compound	space group	method	result
C12H14N2OS	P-1	HSE06	calculated band-gap energy 4.15 eV
Y3AgAu2	P4/mmm	r2SCAN	interband ε_2 at 0.5 eV 54; interband ε_2 at 0.75 eV 49; interband ε_2 at 1 eV 26; interband ε_2 at 1.25 eV 11; interband ε_2 at 1.5 eV 6.1; interband ε_2 at 2 eV 5.2